| crystal | system | theory | average effective coordination number of Ba | mean bond length around Ba [Å] | average effective coordination number of Zr | mean bond length around Zr [Å] | average effective coordination number of O | mean bond length around O [Å] |
|---|---|---|---|---|---|---|---|---|
| polar orthorhombic (Pca21) ZrO2 with Ba on 3.12% of the cation sites and compensating vacancies on 1.56% of the O sites | clamped to the polar phase's (111) plane at +1% biaxial strain, in its own lowest orientation, one quasi-random Zr31BaO63 cell | r2SCAN+rVV10 | 7.0 | 2.607 | 6.6 | 2.148 | 3.3 | 2.148 |